DFT results

PET-OMat-S (machine-learned potential) predicts that CuCo2Sn2 (space group Pmma) has a B0 of 129 GPa.